{"compound": "tetragonal calcium nickel silicide CaNiSi3", "space_group": "I4mm", "system": "neutral Si monovacancy (VSi) (4-fold site), 25-atom host supercell", "method": "r²SCAN", "mean outward shift of the defect site's first shell of neighbours [Å]": 0.040, "largest shift of a host atom [Å]": 0.116}
{"compound": "tetragonal La8Ge5As", "space_group": "I-4", "system": "neutral As antisite on the Ge site (AsGe) (site 1 of 2), 28-atom host supercell", "method": "r²SCAN", "mean outward shift of the defect site's first shell of neighbours [Å]": 0.006, "largest shift of a host atom [Å]": 0.022}
{"compound": "monoclinic Sn3Ge7Si2", "space_group": "C2", "system": "neutral Sn monovacancy (VSn) (next to 2 Ge and 2 Sn), 36-atom host supercell", "method": "r²SCAN", "mean outward shift of the defect site's first shell of neighbours [Å]": -0.314, "largest shift of a host atom [Å]": 0.613}
{"compound": "orthorhombic intermetallic IrCo6Pt", "space_group": "Pmmm", "system": "neutral Co antisite on the Ir site (CoIr), 32-atom host supercell", "method": "PBEsol", "mean outward shift of the defect site's first shell of neighbours [Å]": -0.032, "largest shift of a host atom [Å]": 0.048}
{"compound": "GaAl3P2As2", "space_group": "P3m1", "system": "neutral As-on-P antisite (next to 4 Al), 32-atom cell", "method": "r²SCAN", "mean outward shift of the defect site's first shell of neighbours [Å]": 0.051, "largest shift of a host atom [Å]": 0.062}
{"compound": "triclinic In6P2As3Sb", "space_group": "P1", "system": "neutral In monovacancy (VIn) (site 6 of 6), 24-atom host supercell", "method": "r²SCAN", "mean outward shift of the defect site's first shell of neighbours [Å]": -0.210, "largest shift of a host atom [Å]": 0.323}
{"compound": "monoclinic potassium gallium chromium oxide KGaCr2O8", "space_group": "C2/m", "system": "neutral Cr monovacancy (VCr), 36-atom host supercell", "method": "r²SCAN", "mean outward shift of the defect site's first shell of neighbours [Å]": -0.389, "largest shift of a host atom [Å]": 1.711}
{"compound": "cubic lithium barium tantalum oxide LiBa4Ta3O12", "space_group": "Im-3m", "system": "neutral O monovacancy (VO) (5-fold site), 40-atom host supercell", "method": "r²SCAN", "mean outward shift of the defect site's first shell of neighbours [Å]": 0.085, "largest shift of a host atom [Å]": 0.156}
{"compound": "Na5CuO2Te", "space_group": "P4/mmm", "system": "neutral Na vacancy (14-fold site), 36-atom cell", "method": "r²SCAN", "mean outward shift of the defect site's first shell of neighbours [Å]": 0.143, "largest shift of a host atom [Å]": 0.160}
{"compound": "trigonal Ba2SeH2", "space_group": "P-3m1", "system": "neutral H monovacancy (VH), 30-atom host supercell", "method": "r²SCAN", "mean outward shift of the defect site's first shell of neighbours [Å]": 0.077, "largest shift of a host atom [Å]": 0.082}
{"compound": "monoclinic Sc4PAsSb2", "space_group": "P2/m", "system": "neutral As antisite on the P site (AsP), 32-atom host supercell", "method": "r²SCAN", "mean outward shift of the defect site's first shell of neighbours [Å]": 0.041, "largest shift of a host atom [Å]": 0.043}
{"compound": "Ti3V2C5", "space_group": "C2/m", "system": "neutral C vacancy (site 2 of 3), 30-atom cell", "method": "r²SCAN", "mean outward shift of the defect site's first shell of neighbours [Å]": 0.107, "largest shift of a host atom [Å]": 0.148}
{"compound": "triclinic BiIn3Sb2Te9", "space_group": "P1", "system": "neutral Bi antisite on the In site (BiIn) (site 3 of 3), 30-atom host supercell", "method": "r²SCAN+D3(BJ)", "mean outward shift of the defect site's first shell of neighbours [Å]": 0.101, "largest shift of a host atom [Å]": 0.141}
{"compound": "monoclinic Ta2NbSbO10", "space_group": "Cm", "system": "neutral O monovacancy (VO) (site 5 of 8), 28-atom host supercell", "method": "PBEsol", "mean outward shift of the defect site's first shell of neighbours [Å]": -0.002, "largest shift of a host atom [Å]": 2.478}
{"compound": "monoclinic ordered GaSe0.5S0.5", "space_group": "Cm", "system": "neutral Se monovacancy (VSe) (site 3 of 3), 36-atom host supercell", "method": "r²SCAN+D3(BJ)", "mean outward shift of the defect site's first shell of neighbours [Å]": -0.285, "largest shift of a host atom [Å]": 0.355}
{"compound": "cubic Rb2SeCl6", "space_group": "Fm-3m", "system": "neutral Cl antisite on the Se site (ClSe), 36-atom host supercell", "method": "r²SCAN", "mean outward shift of the defect site's first shell of neighbours [Å]": 0.057, "largest shift of a host atom [Å]": 0.395}
{"compound": "tetragonal intermetallic La2CoAl8", "space_group": "P4/mmm", "system": "neutral Al antisite on the La site (AlLa), 33-atom host supercell", "method": "r²SCAN", "mean outward shift of the defect site's first shell of neighbours [Å]": -0.167, "largest shift of a host atom [Å]": 0.498}
{"compound": "tetragonal intermetallic Y2Co2Ga", "space_group": "P4/mbm", "system": "neutral Co antisite on the Ga site (CoGa), 30-atom host supercell", "method": "r²SCAN", "mean outward shift of the defect site's first shell of neighbours [Å]": -0.293, "largest shift of a host atom [Å]": 0.326}
{"compound": "Hf4MnFe3", "space_group": "P4/mmm", "system": "neutral Hf-on-Mn antisite, 32-atom cell", "method": "PBEsol", "mean outward shift of the defect site's first shell of neighbours [Å]": 0.096, "largest shift of a host atom [Å]": 0.097}
{"compound": "tetragonal intermetallic Ca4MgGa3", "space_group": "P4/mmm", "system": "neutral Ga monovacancy (VGa) (site 3 of 3), 32-atom host supercell", "method": "r²SCAN", "mean outward shift of the defect site's first shell of neighbours [Å]": -0.009, "largest shift of a host atom [Å]": 0.016}
{"compound": "rhombohedral intermetallic Hf2NbMo3", "space_group": "R-3m", "system": "neutral Nb antisite on the Mo site (NbMo), 24-atom host supercell", "method": "r²SCAN", "mean outward shift of the defect site's first shell of neighbours [Å]": 0.022, "largest shift of a host atom [Å]": 0.025}
{"compound": "monoclinic Mg4Pb4S7Se", "space_group": "C2/m", "system": "neutral Pb monovacancy (VPb) (site 2 of 2), 32-atom host supercell", "method": "r²SCAN", "mean outward shift of the defect site's first shell of neighbours [Å]": 0.096, "largest shift of a host atom [Å]": 0.235}
{"compound": "cubic intermetallic FePt6Cu", "space_group": "Fm-3m", "system": "neutral Fe monovacancy (VFe), 32-atom host supercell", "method": "r²SCAN", "remark": "not the ground state", "mean outward shift of the defect site's first shell of neighbours [Å]": -0.016, "largest shift of a host atom [Å]": 0.016}
{"compound": "orthorhombic yttrium scandium nitride YScN2", "space_group": "Pmmm", "system": "neutral N monovacancy (VN) (next to 2 Sc and 4 Y), 24-atom host supercell", "method": "r²SCAN", "mean outward shift of the defect site's first shell of neighbours [Å]": 0.085, "largest shift of a host atom [Å]": 0.112}